Calculated properties

When the recoil ejection of MoCl2 from the surface of clean Mo(110) surface after addition of 4.8 Cl/nm² (whole MoCl₂ group kicked away from the surface along its normal, ligands shared with neighbours included, 10 Mo-Mo and 4 Cl-Mo surface bonds, Mo 1.82 Å below the topmost atom, 0.84 nm² slab cell at 0 K, single trajectory, 9.885 eV recoil) is calculated with r2SCAN molecular dynamics, the net rise of the MoCl₂ over the first 197.96 fs is 3.51 Å and the net rise of the MoCl₂ over the first 264.94 fs is 4.01 Å.